Al(CH3)3 adsorbed on the CH3-precovered (6.6 nm⁻²), Al/Co-terminated CoAl(110) surface, 0.91 nm² of surface per periodic cell | rev-vdW-DF2 | net QTAIM charge on the adsorbate -0.01 e | ΔΦ (after minus before adsorption) 0.48 eV | highest harmonic vibrational frequency of the adsorbate 2989 1/cm
the reaction O3* → O2* + O* on Rh(211) precovered with 1.7 hfac per nm², 1.78 nm² cell, hfac: hexafluoroacetylacetonate | rev-vdW-DF2 (remark: the layer has a lower arrangement that the search missed; the search may have missed a lower arrangement of the layer) | O–O distance at the transition state (breaking bond) 1.53 Å | ν_imag of the transition state (magnitude, slab frozen) 275 1/cm | Bader charge on the adsorbate in the transition state (net) -0.66 e | change in forward activation energy on including zero-point energy -0.01 eV
O vacancy near the interface of orthorhombic Hf0.5Zr0.5O2(100) on amorphous SiO2, 1.8 Å into the amorphous SiO2 from interface 1, total charge 0, reaction: Si-Si + HF → Si-F + H-Si | r2SCAN (remark: one path at one site in one model; an end point may not be fully relaxed; may include a change elsewhere in the stack; the path dips below its end; the products have a lower arrangement; only H's modes are counted; not checked against measurements) | ZPE correction to the forward barrier (H) -0.123 eV | ZPE correction to E_a,fwd with D in place of H -0.087 eV | ΔE_ZPE,rev (H) -0.091 eV | ΔE_ZPE,rev (D) -0.064 eV | ZPE correction to the reaction energy (H) -0.032 eV | ZPE correction to ΔE_rxn with D in place of H -0.022 eV
bare Ir(111), band of the twist of NH2 bonded to two Ir (the higher in wavenumber of 2 such; one mode per cell) at the reacting site after the step N2H4 → NH2* + NH2* (N2H4 dissociates at its N-N bond), 1.0 nm² cell | PBEsol (remark: such values missed their lab check in r2SCAN+rVV10; the product may have lower forms) | ω_harm 799 1/cm
Sb-substituted InP (F-43m, P-site dopant fraction 6.25%, dopant concentration 1.2×10²¹ cm⁻³), regular array of uncharged dopant atoms, r2SCAN+rVV10-optimized cell of the undoped host, spin-orbit effects omitted | HSE06 on r2SCAN geometries (remark: not checked against measurements) | ratio of free-carrier concentration in the host bands to dopant concentration 0.00 | calculated undoped host band gap 1.389 eV | calculated eigenvalue gap between occupied and empty bands of the doped system on the k-mesh used 1.332 eV
θ-Al2O3 in C2/m, No. 12, Hf replacing Al neighboring an O vacancy, ground-state structure at each charge state q | DD-r2SCAN (remark: not checked against measurements) | V_rel (q = 0) 6.7 Å³
otherwise H-passivated Si(001)-(2×1) surface, band of the twist of BH2 bonded to two Si (one mode per cell) at the reacting site after the step BH3(g) → BH2* + H* (at neighbouring atoms of two dimers in one row (bare Si and bare Si)), cell covering 2.4 square nanometres | r2SCAN+rVV10 (remark: the product may have lower forms) | ω_harm 545 1/cm | ν̃_harm with H replaced by ²H 395 1/cm
m-HfO2, Y replacing Hf neighboring a Cu interstitial defect, charge -2, atom: Cu with 4 O at 1.94 to 2.47 Å and 5 Hf at 2.55 to 2.82 Å, part of the defect | HSE06 ΔSCF on r2SCAN geometries (remark: such values missed their lab check, which had only other elements) | Cu 2p core-level shift with respect to Cu_Hf in the -3 charge state 2.23 eV
clean c-TaN(100) with a distorted structure, C atom (bonded to H and 2 C, and to Ta of the surface; one of 2 alike) of intact adsorbed thiophene, adsorbed at a surface density of 0.65 × 10¹⁴ per cm² | r2SCAN+rVV10 (remark: the thin slab distorts; the surface is metastable, as it has a lower form) | carbon–hydrogen bond length 1.09 Å | shortest C–C bond 1.36 Å | maximum C–C bond length 1.49 Å | C–Ta bond length to the surface 2.72 Å | height along the surface normal, measured from the adsorbate-free slab's topmost heavy atom 1.8 Å
the reaction AlH(CH3)2* → AlH(CH3)* + CH3* on Al/Ni-terminated NiAl(110) precovered with 2.4 dmap per nm², 1.64 nm² cell, dmap: 1-dimethylamino-2-propoxide | rev-vdW-DF2 (remark: this method missed its lab check on clean surfaces' barriers; the layer rearranges into a lower form than its reference; the layer has a lower arrangement that the search missed) | reverse E_a relative to isolated adsorbed products 1.05 eV
a-Ga-Zn-O (cation ratio Ga:Zn = 2:1), Ga atom (neighbours O at 1.83, 1.85 and 1.95 Å; H at 1.52 Å; nearest metal Ga at 2.72 Å; 1.52 Å from the defect) at an O vacancy holding two H (charge 0; as two H on metals; the missing O was bonded to 3 Ga; nearest metals Ga at 1.8 Å, Ga at 2.1 Å, Ga at 2.2 Å, Zn at 3.4 Å and Ga at 3.5 Å) | r2SCAN ΔSCF (remark: not checked against measurements; a learned potential made the glass) | Ga 2p BE shift vs. mean Ga BE of the defect-free film -0.41 eV
interstitial oxygen just below the palladium (111) surface, weakest-bound of 3 O_ads per cell (5.0 nm⁻²) taken to its lowest-energy site with depth between 2.15 and 4.3 Å, the rest remaining O_ads | BEEF-vdW on rescaled rev-vdW-DF2 geometries (remark: the same calculation in rev-vdW-DF2 missed its lab check on pure metals) | relative energy (on-surface oxygen taken as zero) 1.52 eV
α-cristobalite SiO2(101) with 4.9 single silanols per nm², etch step (*O)ZrF3 + HF(g) → *OH + ZrF4(g) (HF breaking the last Zr-O back bond; once the site has reacted with 2 HF; Zr in place of the reacting Si atom; the site also has a dative bond to *OH), 1.63 nm² cell | r2SCAN+rVV10 | length of the newly formed O–H bond in the product 0.96 Å
gaseous FeCpMe(CO)2, name: dicarbonyl(cyclopentadienyl)(methyl)iron | ωB97M-V//ωB97X-D3(BJ) | Fe 3d weight in the excess-electron MO of the relaxed anion 55 % | C 2p weight in the excess-electron MO of the relaxed anion 25 % | C 2s weight in the excess-electron MO of the relaxed anion 11 % | O 2p weight in the excess-electron MO of the relaxed anion 5 % | residual weight of the relaxed anion's extra-electron orbital after projecting out the occupied free-atom shells 4 % | RMS orbital radius of the additional electron in the relaxed negative ion 1.7 Å
IrSi in Pnma, No. 62, V_Si–I complex, I coordinated by 6 Ir and 4 Si | r2SCAN+rVV10 on rescaled r2SCAN geometries (remark: not checked against measurements; the lowest interstitial has a host atom off its site, which may take a high barrier to reach; the small cell strains the interstitial, raising its energy) | ZPE-uncorrected E_bind(I_i–vacancy) with attraction taken as positive 5.40 eV | energy released when the vacancy captures an interstitial I atom (positive if exothermic, with r²SCAN zero-point correction) 5.40 eV
an extra Rh atom in amorphous SiOₓ with x = 1.75, Fermi level at mid-gap | r2SCAN+rVV10 on r2SCAN geometries (remark: not checked against measurements; the glass is a bond-switching model) | q of the most stable charge state 0.00 e
HfZrO4 in Pc, F on O's site next to W on Hf's site, polar orthorhombic phase, Hf and Zr in alternate (001) planes, charge +1, spin 1, on the O site with 2 Hf and 1 Zr at a mean 2.11 Å, about C1 symmetry, nucleus: W with 6 O at 2.02 to 2.22 Å and 1 F at 2.14 Å, part of the defect and with the most spin | DD-PBE0 on HSE06 geometries (remark: transition-metal guests' couplings missed their lab check; the orbital term is left out, and may be large; the isotropic part lacks core polarization) | ¹⁸³W anisotropic HFCC (A∥ − A_iso)/2 9.54 MHz
gaseous Cr(C2Me2)(CO)4, name: (2-butyne)tetracarbonylchromium | G0W0@ωB97X-D3(BJ)//ωB97X-D3(BJ) (remark: not checked against measurements) | IE of occupied level 19, numbered from the top with degenerate levels merged 19.2 eV | IE of occupied level 20, numbered from the top with degenerate levels merged 22.0 eV | IE of occupied level 21, numbered from the top with degenerate levels merged 23.9 eV | IE of occupied level 22, numbered from the top with degenerate levels merged 25.3 eV | IE of occupied level 23, numbered from the top with degenerate levels merged 34.3 eV
rs-Al0.67Sc0.33N with 8.33 cation% Zn and 8.33 cation% Ti, relaxed lattice parameters and positions (zero stress), one Al24Sc16Ti4Zn4N48 SQS, no configurational averaging | r2SCAN+rVV10 (remark: not checked against measurements) | a-axis length 4.250 Å
*HN(CH3)2 → *N(CH3)2 + *H on the Al/Ru-terminated RuAl(110) facet | harmonic transition-state theory on r2SCAN+rVV10//rev-vdW-DF2 (remark: the same calculation in rev-vdW-DF2 missed its lab check on barriers; the slab's lower magnetic state isn't used) | log10 of the forward rate constant in s⁻¹ at 200 °C 3.4 | log10 of the forward rate constant in s⁻¹ at 300 °C 5.2 | log10 of the forward rate constant in s⁻¹ at 400 °C 6.5 | 300 °C reverse rate constant per site at unit coverages, log10(k/s⁻¹) 3.3 | log10 of the probability of reaction per surface impingement from the gas at 300 °C -0.3
a-Ga-Zn-O (cation ratio Ga:Zn = 1:1), Zn atom (bonded to 4 O; 3.73 Å from the defect) at interstitial H (charge -1; as H on metal; nearest metals Zn at 1.6 Å, Ga at 2.1 Å, Ga at 2.4 Å, Zn at 3.0 Å and Zn at 3.1 Å) | r2SCAN (remark: such values missed their lab check; a learned potential made the glass; usually not the lowest form at this charge; the sign means little, as η is near 1) | ⁶⁷Zn quadrupole coupling constant (C_Q) -30.1 MHz | asymmetry parameter of the nuclear quadrupole interaction 0.92
amorphous indium gallium zinc oxide with an atomic ratio of In:Ga:Zn = 2:1:1, O atom (neighbours In at 2.12 Å (which has 5 O), In at 2.19 Å (6 O), In at 2.20 Å (6 O), In at 2.24 Å (6 O)), pristine structure from quench run 8, 1 eV line broadening, absolute energy scale set by the measured peak of ZnO | r2SCAN with half a core hole (remark: not checked against measurements; a learned potential made the glass) | cross section at the 1st of 3 maxima in the O K-edge NEXAFS spectrum 1.34 Mb | cross section at the 2nd of 3 maxima in the O K-edge NEXAFS 1.10 Mb | oxygen K-edge X-ray absorption cross section at peak 3 of 3 0.55 Mb
a-Ga-Zn-O (cation ratio Ga:Zn = 5:1), O atom (neighbours Ga at 1.86 Å (which has 3 O), Ga at 1.91 Å (5 O), Ga at 1.96 Å (5 O); 2.92 Å from the defect) at interstitial H (charge -1; as H on metal; nearest metals Ga at 1.5 Å, Ga at 2.5 Å, Ga at 2.8 Å, Ga at 2.9 Å and Ga at 2.9 Å) | r2SCAN ΔSCF (remark: not checked against measurements; a learned potential made the glass; usually not the lowest form at this charge; includes a lasting rearrangement of the glass; without the cell's charged background, about 0.2 eV higher per unit of positive charge) | O 1s BE shift vs. mean O BE of the defect-free film -0.58 eV
2H-AlN, native N interstitial, total spin moment of 1 μB in the 0 charge state and 0 μB in the -1 charge state | HSE06 (remark: such values missed their lab check) | E(q = 0, R_eq of q = -1) − E(q = 0, R_eq of q = 0) 1.27 eV | Huang–Rhys factor in charge state 0, starting from the geometry of charge state -1 29 | accepting-mode phonon energy ħΩ for charge state 0, along the 0/-1 configuration coordinate 39 meV | E(q = -1, R_eq of q = 0) − E(q = -1, R_eq of q = -1) 1.27 eV | Huang–Rhys factor in charge state -1, starting from the geometry of charge state 0 19 | accepting-mode phonon energy ħΩ for charge state -1, along the 0/-1 configuration coordinate 61 meV
MoSi2 in I4/mmm, free-standing 1.19 nm thick (101) film, 12 atomic layers, both faces Si-terminated and cut 0.99 Å above the next Mo layer, with 7.4 F atoms/nm² adsorbed in an ordered layer on the top face, 300 K, current along [010] | RPBE on rescaled r2SCAN geometries (remark: not checked against measurements) | ballistic conductance normalised to width 4.41 G₀/nm | Sharvin conductance per unit area 0.286 ×10¹⁵ S/m² | per-area ballistic conductance ratio (G/A)/(G/A)_bulk 2.56 | (σ/τ)/(σ/τ)_bulk at equal constant τ 1.74 | ballistic conductance relative to the clean film along the same crystal direction 0.589
the reaction Si(CH3)3(OC(CH3)(CHC(CH3)(O)))* → acac* + Si(CH3)3* on Cu(111), acac: acetylacetonate | r2SCAN+rVV10//rev-vdW-DF2 (remark: not checked against measurements) | energy of reaction with all species adsorbed separately 0.24 eV
amorphous indium gallium zinc oxide with an atomic ratio of In:Ga:Zn = 5:1:3, In atom (bonded to 5 O at 2.05 to 2.28 Å), no defects, quench #6 | LAK on r2SCAN geometries (remark: such values missed their lab check, which had only other elements; a learned potential made the glass) | quadrupole coupling constant C_Q of ¹¹⁵In -349 MHz
amorphous indium gallium zinc oxide with an atomic ratio of In:Ga:Zn = 2:3:1, O atom (bonded to 2 In and 1 Ga; 2.77 Å from the defect) at an O vacancy (charge 0; the missing O was bonded to 1 In, 1 Ga and 2 Zn; nearest metals Ga at 1.3 Å, Zn at 1.8 Å, Zn at 1.9 Å, In at 2.4 Å and In at 3.3 Å) | r2SCAN (remark: not checked against measurements; a learned potential made the glass; with the core hole its sign may differ) | O 1s binding energy shift without final-state effects, relative to the O average in the defect-free film -0.36 eV | initial-state O 1s core-level binding energy shift relative to the same atom in the defect-free structure 0.02 eV
aqueous reaction Ti(OSiH3)2(OH)-OSiH3 + F⁻ (Ti–O cleavage, Ti silicate cluster model), 3 added explicit waters, c(etchant) = 1 mol/L, via initial addition of the new group to the metal | ωB97M-V/SMD//B3LYP-D4 (remark: this method missed its lab check; the change with temperature is unreliable; the metal has fewer neighbors than in many solids, so may react far more easily than its film; the metal may hold too few waters; ωB97M-V's barriers on metals are below measured ones; forms with a further bridge, which can be much lower, were left out) | free energy of activation ΔG_act (80 °C, max. rise from reactants or any prior minimum) 45.8 kJ/mol | common logarithm of the transition-state theory (TST) rate per bond per second in 1 molar etchant at 80 °C 6.1
beta-Ga2O3 in C2/m, No. 12, In replacing Ga neighboring Mg replacing Ga, charge 0, spin 1/2, on the Ga site with 6 O at a mean 2.00 Å and the Ga site with 6 O at a mean 2.00 Å, about C1 symmetry, nucleus: O with 3 Ga at 1.84 to 1.96 Å, 3.05 Å from the atom with the most spin | r2SCAN on HSE06 geometries | ¹⁷O quadrupole coupling constant 4.31 MHz | spin-up minus spin-down electron count in the atom's Voronoi cell 0.036 electrons
amorphous InGaZnO4 with 6.9 OH per nm², band of the C-C stretch of CH3 bonded to C (one mode per cell) at the reacting site after the step O-H* + ZnEt2 → O-ZnEt* + C2H6, 1.2 nm² cell | r2SCAN+rVV10 (remark: one small patch, and a learned potential made the glass; noisy force constants; the product may have lower forms) | longitudinal Cartesian force constant between the bonded atoms 17.9 eV/Å² | weight of the assigned motion in the band 71 %
amorphous In-Ga oxide (In:Ga = 2:1), O atom (bonded to 2 In and 2 Ga; 2.51 Å from the defect) at interstitial H (charge +1; as a hydroxyl; nearest metals Ga at 2.4 Å, Ga at 2.4 Å, Ga at 2.4 Å, In at 2.8 Å and In at 2.9 Å) | LAK on r2SCAN geometries (remark: such values missed their lab check; a learned potential made the glass) | ¹⁷O quadrupole coupling C_Q (eQV_zz/h) -1.88 MHz